Simulation summary

We ran r2SCAN+rVV10 on BaScSe2 [R-3m] and found that its interband ε2 (3 eV) is 1.7 and its interband ε2 (5 eV) is 7.2.

When Ir2 Ni1 Si2 Y1 [No. 74] is calculated with r2SCAN meta-GGA, the interband ε2 (3 eV) is 12 and the interband ε2 (5 eV) is 9.3.

We ran r2SCAN meta-GGA on Cu1 Hf2 Pd3 [No. 99] and found that its interband ε2 (3 eV) is 13 and its interband ε2 (5 eV) is 13.

We ran r2SCAN meta-GGA on N7 Sr1 Zr5 [No. 63] and found that its interband ε2 (3 eV) is 4.2 and its interband ε2 (5 eV) is 8.5.

When Ag3 Ga3 Zn2 [No. 2] is calculated with r2SCAN meta-GGA, the interband ε2 (0.5 eV) is 85, the interband ε2 (0.75 eV) is 53, the interband ε2 (1 eV) is 37, the interband ε2 (1.25 eV) is 32, the interband ε2 (1.5 eV) is 29 and the interband ε2 (2 eV) is 20.

We ran r2SCAN+rVV10 on La6SnP2Te3 [C2/m] and found that its interband ε2 (3 eV) is 7.5 and its interband ε2 (5 eV) is 8.5.

When Zn [No. 194] is calculated with r2SCAN meta-GGA, the interband ε2 (3 eV) is 11 and the interband ε2 (5 eV) is 1.8.

When Cr1 Hf1 W1 [No. 74] is calculated with r2SCAN meta-GGA, the interband ε2 (0.5 eV) is 25, the interband ε2 (0.75 eV) is 37, the interband ε2 (1 eV) is 37, the interband ε2 (1.25 eV) is 39, the interband ε2 (1.5 eV) is 46 and the interband ε2 (2 eV) is 39.

We ran r2SCAN meta-GGA on Cu1 Ni2 Ta1 [No. 59] and found that its interband ε2 (0.5 eV) is 28, its interband ε2 (0.75 eV) is 28, its interband ε2 (1 eV) is 25, its interband ε2 (1.25 eV) is 27, its interband ε2 (1.5 eV) is 26 and its interband ε2 (2 eV) is 26.

We ran r2SCAN+rVV10 on As2 Pb2 Sr1 [No. 166] and found that its interband ε2 (3 eV) is 22 and its interband ε2 (5 eV) is 5.6.

We ran r2SCAN meta-GGA on Ga2 Mn1 Ti1 [No. 123] and found that its interband ε2 (3 eV) is 13 and its interband ε2 (5 eV) is 12.

When Rh1 Ru6 Ta5 [No. 71] is calculated with r2SCAN meta-GGA, the interband ε2 (3 eV) is 32 and the interband ε2 (5 eV) is 16.

When Mg8 Zn1 [No. 139] is calculated with r2SCAN meta-GGA, the interband ε2 (0.5 eV) is 133, the interband ε2 (0.75 eV) is 78, the interband ε2 (1 eV) is 49, the interband ε2 (1.25 eV) is 38, the interband ε2 (1.5 eV) is 21 and the interband ε2 (2 eV) is 8.0.

We ran r2SCAN+rVV10 on B1 Se1 Ta1 [No. 166] and found that its interband ε2 (0.5 eV) is 21, its interband ε2 (0.75 eV) is 17, its interband ε2 (1 eV) is 16, its interband ε2 (1.25 eV) is 13, its interband ε2 (1.5 eV) is 11 and its interband ε2 (2 eV) is 11.

When As1 Se1 Y2 [No. 141] is calculated with r2SCAN meta-GGA, the interband ε2 (3 eV) is 5.7 and the interband ε2 (5 eV) is 7.9.

We ran r2SCAN meta-GGA on Al2 Pt3 [No. 139] and found that its interband ε2 (0.5 eV) is 42, its interband ε2 (0.75 eV) is 17, its interband ε2 (1 eV) is 16, its interband ε2 (1.25 eV) is 13, its interband ε2 (1.5 eV) is 13 and its interband ε2 (2 eV) is 8.8.